## ordered Cd<sub>0.5</sub>Hg<sub>0.5</sub>CN<sub>2</sub> (R-3m), 2 + 2 superlattice
r²SCAN results
hole eff. mass (directional harmonic avg.): 1.077 m0

## YbPt2As2 (Fmmm)
PET-OMat-S (machine-learned potential) results
formation energy per atom: -0.67 eV atom⁻¹

## TaNbAu8Ag2 (P4/mmm), 1 + 1 superlattice
r²SCAN results
formation energy per atom: -0.09 eV atom⁻¹

## HfO<sub>3</sub>Zn (R3c)
mBJ results
remark: doubtful
hole eff. mass (directional harmonic avg.): 4.059 m0

## BiCu<sub>4</sub>SbSn<sub>2</sub> (P-6m2), 2 + 2 superlattice
GGA-PBEsol results
cell volume per atom: 19.1 Å3/atom

## VMoNi4 (Pmmm), 1 + 1 superlattice
r²SCAN results
density of states N(E) averaged over approximately E<sub>F</sub> ± 0.4 eV: 0.756 states/eV per atom
shear modulus (VRH average): 97.31 GPa
modulus of elasticity (Hill average): 257.7 GPa
ν (Hill average): 0.324
aggregate compressional wave velocity V<sub>P</sub>: 6.403 km s⁻¹
shear sound speed (polycrystalline): 3.266 km s⁻¹

## Hf<sub>3</sub>NiPt<sub>2</sub> (P2<sub>1</sub>/m)
r²SCAN results
avg. distance from Hf to its 7 NNs: 2.779 angstrom

## ordered Ta<sub>0.5</sub>Nb<sub>0.5</sub>PtSe<sub>3</sub>Te (P3m1), 2 + 2 superlattice
r2SCAN+D3(BJ) results
density of states N(E) averaged over approximately E<sub>F</sub> ± 0.4 eV: 0.338 states/eV per atom

## Bi<sub>2</sub>Po<sub>3</sub>, 2D sheet, two layers, turned 180°, Po over Po
r2SCAN+D3(BJ) results
calculated E<sub>g</sub> (direct): 0.688 eV

## Cu<sub>3</sub>NiPt<sub>4</sub> (P4/mmm)
GGA-PBEsol results
K<sub>0</sub>: 233 GPa

## AgCO<sub>3</sub> (R-3c)
MS-B86bl results
remark: doubtful: it includes the strain energy of another functional's geometry
formation energy per atom: -0.68 eV atom⁻¹

## In<sub>2</sub>S (R-3m)
PET-MAD-S 1.6 (machine-learned potential) results
cell volume per atom: 25.9 Å3/atom